First-principles data

[GFN1-xTB (tight binding)] orthorhombic ordered Ge0.125Si0.875 (Amm2), +0.5% uniaxial strain parallel to [001]: strain-induced change in total energy = 0.146 meV per atom, axial stress under uniaxial loading (tensile positive) = 0.429 GPa
[PET-OMat-S (machine-learned potential)] orthorhombic Ni3CoB2 (Fmm2), -1% uniaxial strain parallel to [001]: strain-induced change in total energy = 0.970 meV per atom, axial stress under uniaxial loading (tensile positive) = -3.537 GPa
[DFT (PBEsol)] trigonal lanthanum yttrium oxide (P3m1), biaxial ε_∥ = -0.5%, (10-10) plane: strain-induced change in total energy = 0.291 meV per atom, mean biaxial stress (tension positive) = -0.532 GPa
[MACE-MPA-0+D3(BJ) (machine-learned potential)] monoclinic Ga6PAs5 (Cm), biaxial ε_∥ = -1.5%, (001) plane: strain-induced change in total energy = 5.264 meV per atom, mean biaxial stress (tension positive) = -2.561 GPa
[DFT (PBEsol)] SbVC2, sheet, -1.2% in-plane biaxial strain: strain-induced change in total energy = 5.254 meV per atom, average in-plane stress (tensile positive) = -2.913 N/m
[DFT (PBE)] tetragonal SnBaO2 (P4mm), biaxial ε_∥ = -2.25%, (001) plane: strain-induced change in total energy = 3.600 meV per atom, mean biaxial stress (tension positive) = -1.293 GPa
[PET-OMAD-S+D3(BJ) (machine-learned potential)] monoclinic W2InCuO8 (P2), -2% uniaxial strain parallel to [001]: strain-induced change in total energy = 2.408 meV per atom, axial stress under uniaxial loading (tensile positive) = -3.392 GPa
[PET-OMat-S (machine-learned potential)] orthorhombic Sn2Ag3Co3 (Pmm2), biaxial ε_∥ = -1%, (100) plane: strain-induced change in total energy = 0.878 meV per atom, mean biaxial stress (tension positive) = -0.892 GPa
[vdW-DF2] orthorhombic Zn2MgO3 (Imm2), +2.4% uniaxial strain parallel to [001]: strain-induced change in total energy = 1.509 meV per atom, axial stress under uniaxial loading (tensile positive) = 1.607 GPa
[MACE-MPA-0 (machine-learned potential)] trigonal ordered Ge0.5Si0.5C (P3m1), biaxial ε_∥ = +1.2%, (11-20) plane: strain-induced change in total energy = 4.298 meV per atom, mean biaxial stress (tension positive) = 4.912 GPa
[PET-OMAD-S (machine-learned potential)] trigonal Pb2GeSe3 (P-3m1), applied [0001]–[1-100] shear of +2.4%: strain-induced change in total energy = 2.065 meV per atom, shearing stress = 1.044 GPa
[GFN1-xTB (tight binding)] rock-salt PbSe (Fm-3m), -0.5% biaxial strain in the (111) plane: strain-induced change in total energy = 0.348 meV per atom, mean biaxial stress (tension positive) = -0.445 GPa
[MACE-MPA-0 (machine-learned potential)] hexagonal tungsten trioxide (P6/mmm), +0.5% uniaxial strain parallel to [11-20]: strain-induced change in total energy = 0.369 meV per atom, axial stress under uniaxial loading (tensile positive) = 1.518 GPa
[r2SCAN meta-GGA] B2NP (P3m1), +1% uniaxial strain along [1-100]: strain-induced change in total energy = 1.070 meV per atom, axial stress under uniaxial loading (tensile positive) = 4.053 GPa
[PET-OMat-S (machine-learned potential)] Mg2SiSe6S, sheet, -1.5% in-plane biaxial strain (remark: doubtful: the cells may differ in a second way, such as a distortion that only some of them made, so their differences needn't come from the stated change): strain-induced change in total energy = 19.61 meV per atom, average in-plane stress (tensile positive) = 1.617 N/m
[PET-OMAD-S (machine-learned potential)] HfTi3O8 (P2), +2.25% biaxial strain in the (001) plane: strain-induced change in total energy = 10.50 meV per atom, mean biaxial stress (tension positive) = 6.776 GPa
[MACE-MPA-0 (machine-learned potential)] SnSiO4 (P21), +3.6% uniaxial strain along [100]: strain-induced change in total energy = 3.407 meV per atom, axial stress under uniaxial loading (tensile positive) = 2.003 GPa
[PET-OMAD-S (machine-learned potential)] gallium(II) sulfide, sheet, +1.5% in-plane uniaxial strain perpendicular to the shortest lattice vector: strain-induced change in total energy = 1.560 meV per atom, uniaxial stress (tension positive) = 1.160 N/m
[PET-OMAD-S (machine-learned potential)] domeykite (tricopper arsenide), -2.25% uniaxial strain parallel to [001]: strain-induced change in total energy = 2.119 meV per atom, axial stress under uniaxial loading (tensile positive) = -2.247 GPa
[non-SCC DFTB (tight binding)] ideal β-cristobalite silica, -1.2% uniaxial strain parallel to [001]: strain-induced change in total energy = 0.623 meV per atom, axial stress under uniaxial loading (tensile positive) = -1.004 GPa
[DFT (PBE)] orthorhombic InGaPSb (Pmm2), (001) biaxial strain, ε_∥ = +2%, ε_⊥ = 0: strain-induced change in total energy = 7.348 meV per atom, mean biaxial stress (tension positive) = 2.066 GPa
[DFT (PBE)] Cs2ClBr (P4mm), -1% biaxial strain in the (001) plane: strain-induced change in total energy = 1.116 meV per atom, mean biaxial stress (tension positive) = -0.340 GPa
[r2SCAN meta-GGA] orthorhombic AlAg (Pmmn), biaxial ε_∥ = +1.2%, (010) plane (remark: doubtful: it includes the strain energy of another functional's geometry): strain-induced change in total energy = 4.690 meV per atom
[SevenNet-0 (machine-learned potential)] rhombohedral Pt3Fe2 (R-3m), biaxial ε_∥ = -1%, (0001) plane: strain-induced change in total energy = 6.464 meV per atom, mean biaxial stress (tension positive) = -7.778 GPa